orthorhombic Na₂MoO₂F₄·H₂O in P2₁2₁2₁ by r2SCAN+rVV10 => NV (300 K) 1.3e+21 cm^-3, E(VB) − E(VB−1) 0.00 eV
rhombohedral chromium silicon telluride (CrSiTe₃) in R-3 by r2SCAN+rVV10 => NV (300 K) 5e+19 cm^-3, energy separation to the next valence band of the same spin 0.00 eV, depth of the opposite-spin valence-band top below the VBM 0.11 eV
monoclinic RbK(O₂)₂ in C2/m by r²SCAN => NV (300 K) 1.1e+20 cm^-3, energy separation to the next valence band of the same spin 0.07 eV, depth of the opposite-spin valence-band top below the VBM 0.61 eV
triclinic RbMn₅S₈ in P1 by r²SCAN => NV (300 K) 7.9e+19 cm^-3, energy separation to the next valence band of the same spin 0.06 eV, depth of the opposite-spin valence-band top below the VBM 0.13 eV
triclinic BaCoRuO₅ in P-1 by r2SCAN+U => NV (300 K) 2.9e+19 cm^-3, energy separation to the next valence band of the same spin 0.37 eV, depth of the opposite-spin valence-band top below the VBM 0.73 eV
trigonal CsLiRuCl₆ in P312 by r2SCAN+rVV10 => NV (300 K) 4.7e+20 cm^-3, energy separation to the next valence band of the same spin 1.23 eV, depth of the opposite-spin valence-band top below the VBM 0.58 eV
monoclinic K₂WF₇ in C2/c by r2SCAN+U => NV (300 K) 1.2e+21 cm^-3, energy separation to the next valence band of the same spin 0.00 eV, depth of the opposite-spin valence-band top below the VBM 2.99 eV
CaBiMnO5 in P21/c by r2SCAN+U => NV (300 K) 1.6e+20 cm^-3, energy separation to the next valence band of the same spin 0.01 eV, depth of the opposite-spin valence-band top below the VBM 1.02 eV